Calculated properties

amorphous HfO<sub>2</sub> surface bearing 6.7 OH groups per nm², HfI4 adsorbed on a full inhibitor layer of acetylacetone (enol) (bound by Hacac + OH* → C5H7O2* + H2O; 3.3 per nm²), less one molecule per cell,, 1.19 nm² cell by r2SCAN+rVV10 (remark: one patch of a glass that a learned potential made) -> minimum I(molecule)–Hf(surface) distance 3.02 angstrom, minimum Hf(molecule)–O(surface) distance 2.06 angstrom, nearest-neighbour distance from the molecule's Hf to inhibitor O 2.01 angstrom, elevation of the precursor's Hf above the highest non-hydrogen atom of the undisturbed layer -1.6 angstrom, Bader net charge of the adsorbate 0.00 e
N<sub>2</sub> adsorbed on Si-terminated IrSi(011) (axes b < a < c) by detailed balance with unit sticking on rev-vdW-DF2 (remark: this method missed its lab check on binding energies) -> log10(k<sub>des</sub>/s⁻¹) at 200 °C 12.2, log10(k<sub>des</sub>/s⁻¹) at 300 °C 12.3, log10(k<sub>des</sub>/s⁻¹) at 400 °C 12.3
wurtzite Al<sub>0.67</sub>Sc<sub>0.33</sub>N with charge-compensating vacancies on 4.17% of cation sites and 4.17% of N sites, stress-free, one quasi-random Al30Sc16N46 cell by r2SCAN+rVV10 -> effective coordination number of Al 4.0, mean interatomic distance from Al to its bonded neighbors 1.907 angstrom, effective coordination number of Sc 4.2, mean interatomic distance from Sc to its bonded neighbors 2.100 angstrom, effective coordination number of N 3.8, mean interatomic distance from N to its bonded neighbors 1.953 angstrom
bare α-Al2O3(0001), ordered monolayer of the sulfonic acid C18H38O3S (R-SO3H → RSO3* + H*, R = octadecyl, H* on a surface anion), 2.56 molecules per nm², 1 per cell by rev-vdW-DF2 (remark: not checked against measurements) -> monolayer formation energy per molecule from the uncoated substrate and the vapor (negative values favorable) -4.24 eV, area-normalized reaction energy with respect to the uncoated substrate and the vapor (negative values favorable) -10.8 eV/nm²
reactant complex (RC) of the protolysis ZrF<sub>4</sub>(g) + CH<sub>3</sub>OH(g) → Zr(CH<sub>3</sub>O)F<sub>3</sub>(g) + HF(g), singlet by PW6B95-D3(BJ)//ωB97X-D3(BJ) (remark: not checked against measurements) -> ΔH(298 K) relative to separated reactants -76.5 kJ/mol
intermediate in the aqueous cleavage of the Ga-As bond of Ga(OH)2(H2O)-AsH2 (a cluster model of GaAs) by acid hydrolysis with H3O⁺, 4 further explicit waters, etchant at 1 mol/L, hydrolysis; at this point: with the bond whole and no new group other than water on the metal by ωB97M-V/SMD//B3LYP-D4 -> Ga–As(leaving group) Wiberg bond index 0.48, intrinsic atomic orbital (IAO) charge on the Ga center 1.23 e, intrinsic atomic orbital (IAO) charge of the departing arsenic 0.31 e
CH<sub>2</sub>N(ads) → CH<sub>2</sub>(ads) + N(ads) on RhAl(110) with mixed Al/Rh termination by RPBE//rev-vdW-DF2 -> intrinsic activation energy of the surface step, from the adsorbed reactant 2.20 eV
Langmuir–Hinshelwood reaction between Mo(NH<sub>2</sub>)I<sub>2</sub>* and H* giving Mo(NH<sub>2</sub>)I* and HI* on Mo/N-terminated beta-Mo<sub>2</sub>N(001) by harmonic transition-state theory on rev-vdW-DF2 (remark: this method missed its lab check on barriers; the program warned about an electronic state; the barrier may be far too high, as the path may not begin at the reactant's lowest pose; probably too high; only an estimate, as no saddle converged) -> log₁₀(k<sub>1</sub>/s⁻¹), forward step, per site with θ = 1 for each adsorbed reactant, T = 200 °C -11.1, log₁₀(k<sub>1</sub>/s⁻¹), forward step, per site with θ = 1 for each adsorbed reactant, T = 300 °C -6.6, log₁₀(k<sub>1</sub>/s⁻¹), forward step, per site with θ = 1 for each adsorbed reactant, T = 400 °C -3.5, log10(k<sub>rev</sub>/s⁻¹) at 300 °C, per site at unit coverages 9.1
adsorption structure of OH on unterminated cubic TaN(100), distorted, coverage 0.65 per nm², intact by vdW-DF2 (remark: the same calculation in r2SCAN+rVV10 missed its lab check; the thin slab distorts; the surface is metastable, as it has a lower form) -> adsorption energy (negative if bound) -4.48 eV
diamond cubic Si in Fd-3m, nearest-neighbor Au<sub>Si</sub>–F<sub>i</sub> pair, charge +1, spin 1/2, about Cs symmetry, nucleus: Si with 4 Si at 2.34 to 2.35 Å, 3.72 Å from the atom with the most spin by PBEsol on HSE06 geometries (remark: the isotropic part lacks core polarization) -> ²⁹Si a<sub>iso</sub> -32.4 MHz, ²⁹Si anisotropic HFCC A<sub>aniso</sub> (A∥ = A<sub>iso</sub> + 2A_aniso) -6.08 MHz
HfZrO4 in P-1, interstitial F, an ordered alloy by r2SCAN with HSE06 band edges (remark: a lower state may be missing; the guest may have taken a host atom's site) -> highest stable defect charge state 1 e
AsGa in F-43m, interstitial Cu at the core of the 90° Shockley partial dislocation with Ga core atoms, Burgers vector 1/6⟨112⟩, line along ⟨110⟩, glide plane (111), core structure: glide set, with the double-period reconstruction, one defect per 16.0 Å of line by HSE06 on r2SCAN geometries (remark: not checked against measurements) -> lowest-formation-energy charge state in the dislocation core, E<sub>F</sub> at midgap 1 e, thermodynamically stable defect charge state in bulk, midgap Fermi level 1 e
bare Ru(0001) versus hydroxylated monoclinic ZrO<sub>2</sub>(-111), with 4.5 bridging OH per nm², initial uptake of tricarbonyl(trimethylenemethane)ruthenium after the inhibitor trimethoxy(propyl)silane (100 Pa; a full layer wherever it stays), precursor at 10 Pa by transition-state theory on r2SCAN+rVV10 (no better than guessing on published processes) (remark: this method missed its lab check on sticking probabilities; first steps on ideal surfaces, not a film's selectivity; this approach missed its lab check on selectivity; uptake on Ru(0001) may be too high; uptake on ZrO2 may be too low) -> log10 of the ratio of the uptake rate on Ru(0001) to that on ZrO<sub>2</sub> at 150 °C 35.9, log10 of the ratio of the uptake rate on Ru(0001) to that on ZrO<sub>2</sub> at 250 °C 28.9, log10 of the ratio of the uptake rate on Ru(0001) to that on ZrO<sub>2</sub> at 350 °C 24.1
gas-phase reaction CuCl(NH3) → CuCl + NH3 by PBE0-D3(BJ) -> initial-state Cu-N bond length for the ligand that is lost 1.914 angstrom, Wiberg-Mayer bond order to the leaving group (total) 0.34, relaxed force constant (1/compliance constant) of the scissile bond 170 N/m, net charge on the dissociating ligand in the undissociated reactant from Bader analysis 0.15 e, electronic dissociation energy to unrelaxed fragments 182 kJ/mol
isolated system of one neutral oxygen atom and one neutral gallium atom, lowest electronic state found, relative to the separate atoms by scalar-relativistic MP2 (remark: not checked against measurements) -> interaction energy at a separation of 0.125 Å 11731.7 eV, interaction energy at a separation of 0.15 Å 8437.7 eV, interaction energy at a separation of 0.2 Å 4790.9 eV, interaction energy at a separation of 0.25 Å 3012.5 eV, interaction energy at a separation of 0.35 Å 1391.1 eV, interaction energy at a separation of 0.4 Å 955.3 eV
CH<sub>3</sub>C* dissociation to CH<sub>3</sub>* + C* on δ-Ni<sub>2</sub>Si(100) (Ni termination, b < a < c setting) by rev-vdW-DF2 (remark: this method missed its lab check) -> intrinsic activation energy of the surface step, from the adsorbed reactant 1.29 eV
copper interstitial in methylated silica glass (SiCOH) with two methyls per three silicon atoms, charge +2, Fermi level at mid-gap, mean over cells' lowest sites by r2SCAN+rVV10 on r2SCAN geometries (remark: not checked against measurements; the glass is a bond-switching model) -> dissolution energy relative to bulk Cu 5.28 eV, solution energy referenced to the isolated Cu atom 1.14 eV
N_O defect in a-In-Ga-Zn-O with a cation ratio of In:Ga:Zn = 5:1:6, at an O site originally bonded to Zn at 1.94 Å, Zn at 1.97 Å, Zn at 2.03 Å, In at 2.10 Å by DD-PBE0 (remark: a learned potential made the glass; not checked against measurements, and a related check on crystals missed; a single hole may be bound too weakly; one site in one model) -> donor level (+/0) below E<sub>c</sub> 0.71 eV, acceptor level (0/−) below E<sub>c</sub> 0.75 eV, donor level (+/0) above E<sub>v</sub> 2.14 eV, acceptor level (0/−) above E<sub>v</sub> 2.11 eV
gaseous LuI, name: lutetium monoiodide by B2GP-PLYP-D3(BJ)//ωB97X-D3(BJ) (remark: not checked against measurements; includes a large, rough spin-orbit shift; more diffuse functions might bind the anion more; probably a little low, as the bonds to iodine come out too short) -> anion vertical electron detachment energy (VEDE) 0.29 eV
gas-phase reaction SiMe3(NHSiMe3) → SiMe2(NHSiMe3) + Me by r2SCAN-D4//PBE0-D3(BJ) -> bond dissociation enthalpy (BDE) at 298 K 354.1 kJ/mol
formation of the Re(NH<sub>2</sub>)⁺/O⁻ ion pair in electron collisions with free ReO(NH<sub>2</sub>) molecules by r2SCAN-D4//ωB97X-D3(BJ) (remark: not checked against measurements) -> 0 K thermochemical threshold energy 12.65 eV
SrZrO<sub>3</sub> in its defect-pyrochlore form, stress-free, space group I4122 by r2SCAN+rVV10 (remark: not checked against measurements; the defect-pyrochlore cell's phonons weren't tested) -> ⟨Sr–X⟩ bond length 2.509 angstrom, effective coordination number of Sr 5.6, ⟨Zr–X⟩ bond length 2.115 angstrom, effective coordination number of Zr 6
the gas-phase dissociation GaH2(SiMe3)⁺ → GaH(SiMe3)⁺ + H by ωB97M-V//ωB97X-D3(BJ) (remark: not checked against measurements) -> 0 K dissociation energy 1.14 eV
reaction in water of the HF<sub>2</sub>⁻ anion with the silicon nitride model compound SiH(OH)<sub>2</sub>-NHSiH<sub>3</sub> to break the Si–N bond, 3 further explicit waters, etchant at 1 mol/L, associative path by r2SCAN-D4/SMD//B3LYP-D4 (remark: this method missed its lab check; in ωB97M-V/SMD it lies below a neighboring minimum, so is no barrier from that side) -> Gibbs free energy of TS3 (Si-N bond cleavage) relative to the separated reactants at 25 °C -19.8 kJ/mol